* ZrTiN [Cmmm, #65]: DFT-PBE near-Fermi-level density of states (DOS, window half-width ≈ 0.2 eV) 0.542 states/eV per atom
* Fe3Co2Ni [P-3m1, #164]: WC near-Fermi-level density of states (DOS, window half-width ≈ 0.2 eV) 1.223 states/eV per atom, spin polarisation of the electronic states near the Fermi level -76.24 %, max. atomic spin moment ms 2.714 μB
* Zr [Ibam, #72]: DFT-r2SCAN near-Fermi-level density of states (DOS, window half-width ≈ 0.2 eV) 1.008 states/eV per atom, E − E_bcc -111.6 meV per atom
* InGaO3 [R3m], on the lattice of InAlO3: SCAN (remark: doubtful) near-Fermi-level density of states (DOS, window half-width ≈ 0.2 eV) 0.093 states/eV per atom
* ZrMoMn2Ru4 [R-3m]: DFT (LDA) near-Fermi-level density of states (DOS, window half-width ≈ 0.2 eV) 0.776 states/eV per atom, spin polarisation of the electronic states near the Fermi level 51.15 %, max. atomic spin moment ms 3.187 μB
* HfNiGe2 [Pmn2_1, #31], +2.4% strain along the [001] axis, no transverse cell relaxation: DFT-PBEsol near-Fermi-level density of states (DOS, window half-width ≈ 0.2 eV) 0.410 states/eV per atom, strain energy Es 4.970 meV per atom, stress along the uniaxial loading direction (positive for tension) 4.518 GPa
* Ge2SiC [P3m1, #156], (0001) plane strained biaxially by -1.5%: DFT-r2SCAN (remark: doubtful) near-Fermi-level density of states (DOS, window half-width ≈ 0.2 eV) 0.140 states/eV per atom
* CoPd2NiGe4 [Pm]: r²SCAN+rVV10 near-Fermi-level density of states (DOS, window half-width ≈ 0.2 eV) 0.299 states/eV per atom
* delta-HfN: DFT-PBE near-Fermi-level density of states (DOS, window half-width ≈ 0.2 eV) 0.303 states/eV per atom, avg. Fermi velocity vF 10.94 10⁵ m/s, Hill-averaged shear modulus GH 161.1 GPa, isotropic Young's modulus in the Voigt–Reuss–Hill (VRH) scheme 402.8 GPa, second-order elastic constant C11 581.9 GPa, second-order elastic constant C12 112.8 GPa; vs measured: shear modulus 202 GPa (cubic), Young's modulus 420 GPa (ceramic, 298 K, 5% porosity), C11 679 GPa (rock salt), C12 119 GPa (rock salt)
* PdTeSe [P3m1, #156], (11-20) plane strained biaxially by -1%: DFT-r2SCAN near-Fermi-level density of states (DOS, window half-width ≈ 0.2 eV) 0.464 states/eV per atom
* A15 Nb3Si, under 4 GPa pressure: DFT-PBE near-Fermi-level density of states (DOS, window half-width ≈ 0.2 eV) 1.311 states/eV per atom
* W2Si3C5 [R3m, #160], +2% strain along the [0001] axis, no transverse cell relaxation: DFT-PBEsol near-Fermi-level density of states (DOS, window half-width ≈ 0.2 eV) 0.271 states/eV per atom, strain energy Es 6.878 meV per atom, stress along the uniaxial loading direction (positive for tension) 9.670 GPa
* TiNbN2 [P4/mmm, #123], -1% axial strain in the [110] direction: rev-vdW-DF2 near-Fermi-level density of states (DOS, window half-width ≈ 0.2 eV) 0.456 states/eV per atom, avg. Fermi velocity vF 7.938 10⁵ m/s, strain energy Es 2.149 meV per atom, stress along the uniaxial loading direction (positive for tension) -6.582 GPa
* FeCo7 [P4/mmm, #123], +2.25% [110]/[001] shear strain: DFT-PBE near-Fermi-level density of states (DOS, window half-width ≈ 0.2 eV) 1.077 states/eV per atom, spin polarisation of the electronic states near the Fermi level -70.47 %, max. atomic spin moment ms 2.554 μB, strain energy Es 2.200 meV per atom, shear stress τ 2.836 GPa
* Li2ReMoO6 [R-3, #148]: PBEsol+U near-Fermi-level density of states (DOS, window half-width ≈ 0.2 eV) 0.436 states/eV per atom
* Cu2TlSe2 [I4/mmm], +2.4% biaxial strain in the (100) plane, other dimensions held: LDA (VWN) near-Fermi-level density of states (DOS, window half-width ≈ 0.2 eV) 0.448 states/eV per atom